formula & symmetry & case & functional & remark & workfunction [eV] & expt. \\
\hline
MgNi$_2$Si$_2$ & - & thin (100)-oriented layer, film thickness ~11 Å, plane indexed on the ordered lattice, Cd replacing the outermost Mg atoms & HSE06 & - & 4.83 & - \\
Ti$_6$C$_3$N$_2$ & C2/m & (110) surface, 4.3 Å thick film & HSE06 & - & 2.91 & - \\
Mg3Ir2Cu & Cmmm & (100) surface, 4.3 Å film & LDA & - & 3.07 & - \\
Hf2GeN & P63/mmc & (11-20) surface, 4.8 Å film & HSE06 & - & 3.33 & - \\
Pd3Se2 & Cmcm & (100) surface, 7.1 Å film & PBEsol & - & 4.93 & - \\
MgAl2GeN4 & I-42m & (100) surface, 4.5 Å film & LDA & - & 6.01 & - \\
Zr5In3 & - & (110) film, about 8 Å thick ({101} on the underlying tetragonal axes), with Ga for the outermost In & HSE12 & - & 4.01 & - \\
VCo3 & Pm-3m & (111) surface, 10.0 Å film & PBEsol & doubtful & 5.20 & - \\
Ta$_4$Cr & I4/m & (100) surface, 7.2 Å thick film & r2SCAN & - & 4.00 & - \\
Hf2ZnC & R-3m & (11-20) surface, 8.1 Å film & r2SCAN & - & 3.27 & - \\
YCu4 & I4/mmm & (001) surface, 4.4 Å film & LDA & - & 3.58 & - \\
rock salt PbS & - & (110) surface, 6.3 Å thick film & r2SCAN & - & 4.40 & PbS (Fm-3m): work function 4.8 eV \\